Simulation summary

r²SCAN+rVV10 gives Ta2WMo2O14 (P1) a theoretical band-gap energy of 2.9 eV. HSE06 predicts that Cd3MgTe4 (I-42m) has a theoretical band-gap energy of 2.0 eV. HSE06 gives beta-O2Se a theoretical band-gap energy of 5.2 eV. HSE06 gives Cs4S4Sn (P-43n) a theoretical band-gap energy of 3.6 eV. HSE06 gives SrCa(O2)2 (C2) a theoretical band-gap energy of 5.2 eV. optB86b-vdW gives BrO47Ru11Tc (P1) a theoretical band-gap energy of 2.0 eV. G0W0 with spin-orbit coupling gives Li2Sn3O7 (P-1) a theoretical band-gap energy of 4.7 eV. HSE06 predicts that B24Ba4KNa3Se4 (C2) has a theoretical band-gap energy of 1.0 eV. r2SCAN gives LaYTeO6 (P321) a theoretical band-gap energy of 4.0 eV. HSE06 gives CaLa2SnO6 (R-3) a theoretical band-gap energy of 5.8 eV. HSE06 predicts that AlCuP4Si2 (I-4) has a theoretical band-gap energy of 1.6 eV. r2SCAN gives Al2MgO6Si (Cmcm) a theoretical band-gap energy of 6.2 eV. HSE06 predicts that As3In4Sb (Cmcm) has a theoretical band-gap energy of 0.4 eV. HSE06 predicts that As6GdIn16Se36V (P1) has a theoretical band-gap energy of 1.4 eV. HSE06 gives MgZnSnO4 (I-42d) a theoretical band-gap energy of 4.0 eV. HSE06 gives GeO5Sc2 (Pnnm) a theoretical band-gap energy of 6.1 eV. r²SCAN+rVV10 predicts that CsRb2CaH5 (Immm) has a theoretical band-gap energy of 3.4 eV. TASK gives Hf2LaN10Ta2Y3 (P1) a theoretical band-gap energy of 2.0 eV. HSE06 predicts that BaBe2N2 (I4/mcm) has a theoretical band-gap energy of 2.3 eV. HSE06 with spin-orbit coupling predicts that Bi2SSe2 (R-3m) has a theoretical band-gap energy of 0.1 eV. DD-RSH-CAM with spin-orbit coupling predicts that beta-SnF2 (P212121) has a theoretical band-gap energy of 5.5 eV. r2SCAN gives Ba3O9Os2Zn (P-3m1) a theoretical band-gap energy of 1.2 eV. r2SCAN gives SrLa2W2ReN9 (P3c1) a theoretical band-gap energy of 1.1 eV. r²SCAN+rVV10 predicts that Ge4Te3Se4 (P-1) (no spin) has a theoretical band-gap energy of 0.5 eV. HSE06 predicts that Cs2SnO3 (Cmcm) has a theoretical band-gap energy of 4.2 eV. HSE06 gives K4Sb3Te8Y (R-3m) a theoretical band-gap energy of 1.2 eV. HSE06 predicts that Ca10O25P6 (P-6) has a theoretical band-gap energy of 4.4 eV. HSE06 gives Ag12AlCd5GdSe12Sn5Te12 (C2) a theoretical band-gap energy of 0.8 eV. HSE06 gives La6O12W (R-3) a theoretical band-gap energy of 4.6 eV. r²SCAN+U gives NaFeAs2O7 (P-1) a theoretical band-gap energy of 3.0 eV. r²SCAN+rVV10 gives O4SnTi (P2/c) a theoretical band-gap energy of 3.2 eV. HSE06+D3 gives KSb (P3221) a theoretical band-gap energy of 1.4 eV. Experiment gives KSb (P21/c) a band gap of 0.9 eV.